First-principles data

1. CTe2 in Pa-3, P = 1.5 GPa: rev-vdW-DF2 (remark: doubtful: the differences between the cells may be largely numerical noise or rounding; without LO-TO splitting) ω_max(Γ) 1039 cm^-1
2. KAgTl2O2 in Cm: r²SCAN+D3(BJ)-ATM (remark: without LO-TO splitting) ω_max(Γ) 375 cm^-1
3. CdSc2ZrO in P4/mmm: DFT-PBEsol (remark: without LO-TO splitting) ω_max(Γ) 502 cm^-1
4. SrPdH4 in Immm, +1.5% shear strain between [001] and [100]: DFT-PBEsol (remark: without LO-TO splitting) ω_max(Γ) 1922 cm^-1